Cu₂HfTe₂Se [C2/m] by r2SCAN => K/G 1.88, compressional wave velocity 3.34 km s⁻¹, transverse elastic wave velocity v_t 1.86 km s⁻¹, mean sound velocity v_m 2.07 km s⁻¹, Debye temperature T_D 214 K, κ_L,min 0.47 W/(m·K)
VF4 [Pbam] by r2SCAN+U+rVV10 => total magnetic moment per atom 0.20 μB/atom
KSbF₄ [Pmmn] by r2SCAN => calculated E_g^dir (with SOC) 4.93 eV
ScZrCu₁₀ [Pmmm] by r2SCAN => imaginary part of the dielectric constant due to interband transitions at 3 eV 12, imaginary part of the dielectric constant due to interband transitions at 5 eV 5.9